According to GGA-PBEsol, Co6RhPd3 in #38 has an energy of mixing from Rh2Co3 and Pd2Co3 in the I4/mmm structure of 18.32 meV/atom, a Poisson's ratio (Hill average) of 0.307, a longitudinal speed of sound in a polycrystal of 5.814 km/s, a transverse speed of sound in a polycrystal of 3.066 km/s and an elastic Debye temperature of 444.1 K.
According to BEEF-vdW, Co3RhPd in #65 (remark: doubtful: it includes the strain energy of another functional's geometry) has an energy of mixing from Rh2Co3 and Pd2Co3 in the I4/mmm structure of 24.45 meV/atom.